hexagonal Na$_2$AgAuS$_2$ (sodium silver gold sulfide) (space group P$\bar{6}$m2)
functional: SCAN
remark: doubtful: it includes the strain energy of another functional's geometry
formation energy per atom: -0.68 eV per atom

FeCo2Pb (space group Fm-3m)
functional: vdW-DF2
remark: doubtful: it includes the strain energy of another functional's geometry
formation energy per atom: 0.59 eV per atom

BiTaSe4 (space group C2/m)
functional: rev-vdW-DF2
formation energy per atom: -0.50 eV per atom

tetragonal KCdCl$_2$Br (space group P4/mmm)
functional: PET-OMAD-S+D3(BJ) (machine-learned potential)
formation energy per atom: -1.47 eV per atom

Sr2AgO2Br (space group R-3m)
functional: hybrid DFT (HSE06)
remark: doubtful: it includes the strain energy of another functional's geometry
formation energy per atom: -2.09 eV per atom

TiGa2 (space group Cmmm)
functional: DFT (PBEsol)
formation energy per atom: -0.50 eV per atom

trigonal Ta$_2$VSiC$_4$ (space group P3m1)
functional: DFT (PBEsol)
formation energy per atom: 0.10 eV per atom

hexagonal Ni$_9$InSn$_2$ intermetallic (space group P$\bar{6}$m2)
functional: PET-OMat-S (machine-learned potential)
formation energy per atom: 0.32 eV per atom

tetragonal Rh$_6$MnCuGa$_8$ intermetallic (space group I4/mmm)
functional: DFT (r2SCAN)
remark: doubtful: it includes the strain energy of another functional's geometry
formation energy per atom: -0.55 eV per atom

trigonal TaSn$_3$SSe$_7$ (space group P3m1)
functional: BEEF-vdW
formation energy per atom: -0.41 eV per atom

monoclinic Y$_2$Ag$_2$Ga$_3$ intermetallic (space group C2/m)
functional: PET-OMat-S (machine-learned potential)
formation energy per atom: -0.45 eV per atom

orthorhombic V$_2$NbB$_4$ (vanadium niobium boride) (space group Immm)
functional: DFT (r2SCAN)
remark: doubtful: it includes the strain energy of another functional's geometry
formation energy per atom: -0.84 eV per atom

HfZrTi2N4 (space group R3m)
functional: PET-OMat-S (machine-learned potential)
formation energy per atom: -1.77 eV per atom

Ta2Cr3C2N3 (space group P3m1)
functional: RPA@r²SCAN
formation energy per atom: -0.48 eV per atom

rhombohedral WRu$_4$NiAl$_2$ intermetallic (space group R$\bar{3}$m)
functional: hybrid DFT (HSE06)
remark: doubtful: it includes the strain energy of another functional's geometry
formation energy per atom: -0.45 eV per atom

monoclinic LiSeO$_2$F (space group P2$_1$/m)
functional: DFT (r2SCAN)
formation energy per atom: -1.63 eV per atom

tetragonal Nb$_2$Rh$_2$TlSb (niobium rhodium thallium antimonide) (space group I$\bar{4}$2d)
functional: MS2
remark: doubtful: it includes the strain energy of another functional's geometry
formation energy per atom: -0.36 eV per atom

hexagonal CaAgBi intermetallic (space group P$\bar{6}$m2)
functional: SCAN
remark: doubtful: it includes the strain energy of another functional's geometry
formation energy per atom: -0.59 eV per atom

Au2CdSiSe2Te2 (space group Fmm2)
functional: SG4
formation energy per atom: -0.09 eV per atom

rhombohedral Pb$_4$SnSe$_5$ (lead tin selenide) (space group R$\bar{3}$m)
functional: DFT (PBEsol)
formation energy per atom: -0.52 eV per atom

PtPdHgIn (space group Pmmm)
functional: DFT (PBEsol)
formation energy per atom: -0.32 eV per atom

Cr2TaNbC4 (space group Imma), Imma order with 46% unlike pairs
functional: optPBE-vdW
remark: doubtful: it includes the strain energy of another functional's geometry
formation energy per atom: -0.25 eV per atom

trigonal NbWMoS$_6$ (niobium tungsten molybdenum sulfide) (space group P3m1)
functional: rev-vdW-DF2
remark: doubtful: it includes the strain energy of another functional's geometry
formation energy per atom: -1.06 eV per atom

monoclinic BeCuGaTe$_3$ (beryllium copper gallium telluride) (space group Cc)
functional: DFT (r2SCAN)
formation energy per atom: -0.37 eV per atom

rhombohedral InAlSe$_2$ (indium aluminum selenide) (space group R$\bar{3}$m)
functional: TM
formation energy per atom: -0.59 eV per atom

AgCu2SbS4 (space group I-42m)
functional: PET-MAD-S 1.6 (machine-learned potential)
formation energy per atom: -0.29 eV per atom

tetragonal Sc$_2$FeAl$_4$Sn$_2$ intermetallic (space group I4/mmm)
functional: DFT (LDA)
formation energy per atom: -0.52 eV per atom

rhombohedral Cd$_3$SnSeTe$_3$ (space group R3m)
functional: r²SCAN-L
remark: doubtful: it includes the strain energy of another functional's geometry
formation energy per atom: -0.41 eV per atom

orthorhombic BeSiAs$_2$ (space group Amm2)
functional: MS1
formation energy per atom: -0.20 eV per atom

TiWMn4 (space group F-43m)
functional: SevenNet-l3i5 (machine-learned potential)
formation energy per atom: -0.18 eV per atom

tetragonal TiHfCN (space group P4/mmm)
functional: DFT (PBEsol)
remark: doubtful: two programs disagree under PBEsol
formation energy per atom: -1.49 eV per atom

Ti2Nb2C3 (space group R-3m)
functional: DFT (r2SCAN)
formation energy per atom: -0.77 eV per atom